Calculated properties

α-cristobalite SiO2(101) with 4.9 single silanols per nm², band of the O-H stretch of hydrogen-bonded OH bonded to Hf and Si (one mode per cell) at the reacting site before the step O-HfBr3* + NH3 → O-HfBr2(NH2)* + HBr (earlier: HfBr4 binds at O-H and loses Br as HBr), 1.6 nm² cell
functional: DFT (PBEsol)
remark: not checked against measurements
infrared intensity (per cell, field normal to the surface): 5.7 km/mol